DFT results

| Crystal | System | Functional | Remark | Hf 4f7/2 binding energy shift relative to the substrate peak [eV] |
|---|---|---|---|---|
| hydroxylated monoclinic HfO2(-111) surface (2.3 terminal OH/nm², 2.3 bridging OH/nm²) | Hf atom (in C9H16HfN2; bonded to 2 N and 6 C, and to 2 O of the surface) of the adsorbed product of the step O-Hf(C5H5)(NMe2)2* + O → O-Hf(C5H5)(NMe2)(NMeCH2)* + OH (earlier: HfCp(NMe2)3 binds at O-H and loses NMe2 as HNMe2), areal coverage of 0.76 per square nanometer | HSE06 ΔSCF on r2SCAN+rVV10 geometries | its lab check passed, but had no case like this; the product may have lower forms; less sure for a transition metal in a compound | -0.44 |